[ωB97M-V without VV10//ωB97X-D3(BJ)] gaseous AlHCl, name: chlorohydridoaluminium (remark: not checked against measurements): static isotropic electronic polarizability α_iso = 7.61 Å3
[HISS] N_O in amorphous In-Zn oxide (In:Zn = 1:2), O site, originally CN = 4 with r(O–Zn) = 1.88, 1.92, 1.94, 2.12 Å (remark: a learned potential made the glass; not checked against measurements, and a related check on crystals missed; one site in one model): (+1/-1) CTL below the CBM = 0.86 eV, (+1/-1) CTL above the VBM = 2.03 eV
[transition-state theory on r2SCAN+rVV10 (no better than guessing on published processes)] bare TiN(100) versus amorphous Si3N4 with 4.3 NH2 and 4.3 NH per nm², initial uptake of bis(ethylcyclopentadienyl)ruthenium after the inhibitor acetylacetone (enol) (100 Pa; a layer with a one-molecule gap in each cell wherever it stays), precursor at 10 Pa (remark: this method missed its lab check on sticking probabilities; first steps on ideal surfaces, not a film's selectivity; one patch of a glass that a learned potential made; the slab has a lower form; this approach missed its lab check on selectivity; uptake on Si3N4 is rough; uptake on TiN(100) is rough): log10 of the uptake rate on TiN(100) over that on Si3N4 at 150 °C = 4.7, log10 of the uptake rate on TiN(100) over that on Si3N4 at 250 °C = 3.9, log10 of the uptake rate on TiN(100) over that on Si3N4 at 350 °C = 3.4
[DFT (r2SCAN)] a-InGaZnO4 (cooling rate 270 K/ps), Zn atom (neighbours O at 1.82, 1.90 and 2.18 Å; nearest metal Ga at 2.75 Å; 1.68 Å from the defect) at an O vacancy (charge +1; the missing O was bonded to 1 In, 1 Ga and 1 Zn; nearest metals Zn at 1.7 Å, Ga at 2.1 Å, In at 2.5 Å, Ga at 3.2 Å and Ga at 3.5 Å) (remark: a learned potential made the glass; this form is never the stable one in HSE06): spin-up minus spin-down s-electron count in the atomic PAW sphere = 0.025 electrons, p-projected spin density integrated over the atomic PAW sphere = 0.044 electrons, d-projected spin population within the atomic PAW sphere = 0.019 electrons
[detailed balance with unit sticking on optB88-vdW//rev-vdW-DF2] HF* on Si-terminated CoSi2(111) (remark: the same calculation in rev-vdW-DF2 missed its lab check on binding energies): log10(k_des/s⁻¹) at 200 °C = 11.6, log10(k_des/s⁻¹) at 300 °C = 11.9, log10(k_des/s⁻¹) at 400 °C = 12.1
[CCSD(T)//ωB97X-D3(BJ)] gas-phase ion-pair formation e⁻ + PhOMe → C7H7O⁺ (SMILES [CH2]Oc1ccccc1) + H⁻ + e⁻, parent molecule: anisole (remark: not checked against measurements): minimum energy thermochemically required for the reaction at 0 K = 10.30 eV
[ωB97M-V//ωB97X-D3(BJ)] gaseous Al(acac)2, name: bis(acetylacetonato)aluminium (remark: not checked against measurements; a ground state's spin is unsure; spin-contaminated): electron affinity (adiabatic) = 1.10 eV, anion vertical electron detachment energy (VEDE) = 1.39 eV
[transition-state theory on HSE06-D3(BJ)//r2SCAN+rVV10] amorphous HfO2 with 6.7 OH/nm², tetrakis(dimethylamido)hafnium adsorbed on a full inhibitor layer of chlorotrimethylsilane (bound by SiMe3Cl + H* → SiC3H9* + HCl; 2.5 per nm²), 1.19 nm² supercell (remark: not checked against measurements; one patch of a glass that a learned potential made; with estimated vibrations): Arrhenius activation energy of molecular desorption at 250 °C = 0.92 eV, common logarithm of k_des in s⁻¹ for the molecularly adsorbed species leaving intact at 150 °C = 8.1, common logarithm of k_des in s⁻¹ for the molecularly adsorbed species leaving intact at 250 °C = 10.2, common logarithm of k_des in s⁻¹ for the molecularly adsorbed species leaving intact at 350 °C = 11.6
[rev-vdW-DF2] PH3 on an otherwise clean Ni(111) surface, coverage 1.20 per nm², reacted: split into PH (on Ni) and 2 × H (on Ni), 2 P-H bonds opened (remark: the same calculation in r2SCAN+rVV10 missed its lab check; other products may be lower): E_ads for reactive adsorption from the gas phase (negative if exothermic) = -2.59 eV
[PBEsol ΔSCF on r2SCAN+rVV10 geometries] bare (100)-oriented silicon surface with asymmetric dimers in a primitive (2×2) pattern, C atom (bonded to 3 H and O) of intact adsorbed MeOH, coverage 0.85 × 10¹⁴ cm⁻² (remark: not checked against measurements; less sure, as electrons probably drifted into a level that the hole pulls down): C 1s BE shift referenced to C with 3 H and one O as bonded neighbours in methanol vapour = -0.40 eV
[r2SCAN+rVV10] wurtzite AlN(0001) sandwiched between short-circuited Ti(0001) electrodes, 8 cation planes thick, hcp Ti strained to fit the film, single domain, at the interface that the polarization points toward (remark: not checked against measurements; the electrode is strained by up to 5.9%; an interface reacted; the film reconstructed here): N(film)–Ti(electrode) contacts per unit interface area = 72.1 per nm², shortest N(film)–Ti(electrode) distance = 2.09 angstrom, average length of interfacial contacts between N atoms of the film and Ti atoms of the electrode = 2.11 angstrom, Al(film)–Ti(electrode) contacts per unit interface area = 36.0 per nm², shortest Al(film)–Ti(electrode) distance = 2.86 angstrom, average length of interfacial contacts between Al atoms of the film and Ti atoms of the electrode = 2.87 angstrom
[PBEsol on r2SCAN geometries] interstitial K in amorphous W2N, relaxed from the largest voids, site-averaged (remark: not checked against measurements; a learned potential made the glass): formation energy with μ_K = E(bulk K) = 1.40 eV